Computed values

gas-phase reaction GaH2(NEt2) → GaH3 + EtN=CHMe
functional: PBE0-D3(BJ)
magnitude of the imaginary frequency at the transition state: 672 cm⁻¹
breaking C-H bond length in the transition state: 1.699 angstrom
breaking Ga-N bond length in the transition state: 2.060 angstrom
R_TS(Ga-H) for bond formation: 1.690 angstrom